Within DFT (r2SCAN), L12 Cu3Al is found to have a V/N of 12.1 A^3/atom. Sb3AlAs4 [P3m1] was studied in DFT (r2SCAN) (remark: doubtful: it relaxed to a cell whose proportions differ from the given one's by over 8%), where its V/N equals 33.9 A^3/atom. NbNiPt [C2/c] (+4.5% biaxial strain in the (001) plane) was studied in hybrid DFT (HSE06), where its V/N equals 15.1 A^3/atom. Within DFT (LDA), CsNa2TaS4 [I-42m] is found to have a V/N of 27.2 A^3/atom. NiBi2 [C2/m] was studied in DFT (r2SCAN), where its V/N equals 24.1 A^3/atom. HfCoZn [Cmcm] was studied in DFT-PBEsol, where its V/N equals 14.6 A^3/atom. antiperovskite Mn3InN was studied in PET-OMat-S (machine-learned potential), where its V/N equals 12.4 A^3/atom. Within PET-OMAD-S (machine-learned potential), HfZrRu2Sb2 [P-4m2] is found to have a V/N of 20.4 A^3/atom. Within hybrid DFT (HSE06), Pd2Ni3Sn2 [R-3m] is found to have a V/N of 14.5 A^3/atom. Within DFT (LDA), zincblende GaBi is found to have a V/N of 30.5 A^3/atom. Within PET-OMAD-S (machine-learned potential), ordered PdNi2Zn0.5Cd2.5 [I4/mmm] (at 6 GPa) is found to have a V/N of 14.1 A^3/atom. Within SCAN, TiCo2Si [Fm-3m] is found to have a V/N of 11.6 A^3/atom.